- bare monoclinic HfO2(-111), Cl atom (bonded to 2 Hf of the surface) of reacted WCl6 (split into Cl5W (on Hf and O) and Cl (on Hf)), coverage 0.76 per nm²: HSE06 ΔSCF on r²SCAN+rVV10 geometries (remark: not checked against measurements; other products may be lower) Cl 2p3/2 BE shift (reference: Cl attached to W in WCl6 vapor) -1.95 eV